Calculated properties

ordered MgSn0.5Si0.5N2 [I-42m] by DSH → calculated band gap 3.27 eV
ordered Hf0.5Zr0.5Fe2 [F-43m], +2% [001] uniaxial strain by PBEsol+DMFT → calculated band gap 0.00 eV
K2HfClBr5 [I4mm] by hybrid DFT (HSE06) → calculated band gap 4.37 eV
AuCuFe2O4 [P-6m2], (0001) biaxial strain, ε = +1.2% by DFT (r2SCAN) (remark: doubtful: the gap is so narrow that the bands may be crossed or inverted) → calculated band gap 0.12 eV